Simulation summary

With HSE06-D3(BJ)//r2SCAN+rVV10 with a ωB97M-V cluster correction, we obtain for the reaction O-H* + O-AlMe2* → (O)2AlMe* + CH4 (later ligand exchange; following O-H* + AlMe3 → O-AlMe2* + CH4; the grafted Al is bonded to one O and one OH of the surface) on (101) face of α-cristobalite (SiO2) bearing 4.9 single silanols (≡Si–OH) per square nanometre (1.63 nm² surface cell) (remark: r2SCAN+rVV10 missed its lab check on barriers) an activation barrier of 0.72 eV and a reverse barrier (from the adsorbed products) of 1.62 eV.
With HSE06-D3(BJ)//r2SCAN+rVV10 with a CCSD(T) cluster correction, we obtain for the etch step (*Ge)2(*GeH)Ge(OH) + HF(g) + HF(g) → (*Ge)2(*GeH)GeF + HF(g) + H2O(g) (HF replacing OH, with a second HF as the proton's relay) on Ge(100)-(2×1), with one OH and one H on each dimer, and every OH on the same side of the row (at the Ge that starts bonded to O at 1.80, Ge at 2.44, Ge at 2.45 and Ge at 2.52 Å, whose 1.80 Å bond breaks, 1.28 nm² cell) (remark: r2SCAN+rVV10 missed its lab check on barriers) an activation barrier (from the adsorbed state) of 0.80 eV, a transition-state energy (relative to the separated reactants) of -0.65 eV, a reverse barrier (from the adsorbed products) of 0.42 eV and an overall barrier (largest rise from any state to a later one, desorption included) of 1.25 eV.